Computed values

r²SCAN+rVV10 predicts that NiHf₂GeTe₅ (R3m) has a ΔHf of -0.68 eV atom⁻¹.

r²SCAN gives Tl₃Ba₃HfIrTa₄O₁₈ (P3̄m1) a mass per unit volume of 9.85 g/cc and an atomisation energy per atom of 6.34 eV atom⁻¹.

r²SCAN+DMFT at 600 K with a fixed double counting predicts that FeOs4AlB2 (P-6m2) (double counting: fixed, kelvin: 600) has a share of the density of states projected onto magnetic ions at the poorer gap edge in dynamical mean-field theory (0 if there is no gap or a wide band sets it) of 0.00 %.

r²SCAN gives Ti₅Mn₃C (P4/mmm) a modulus of rigidity (G) of 67 GPa and a Young's modulus of elasticity of 171 GPa.

r²SCAN+rVV10 predicts that LaNbF₇ (P2₁/c) has a mass per unit volume of 5.21 g/cc, a signed distance to the hull of all other phases (positive above) of 0 meV per atom and an atomisation energy per atom of 5.76 eV atom⁻¹.

r²SCAN+rVV10 predicts that Ca2SnS4 (Cm) has a magnetization M of 0.00 μB per atom.

r²SCAN predicts that Cs2KAgF6 (Fm-3m) has a maximum local moment m_max of 0.96 μB, a volume magnetization μ0M of 0.00 T and an energetic preference for ferromagnetism over the lowest-lying alternative ordering of -3 meV per magnetic atom.

r²SCAN predicts that MnCoNi2Be2 (P4mm) has a calculated energy band gap of 0.00 eV.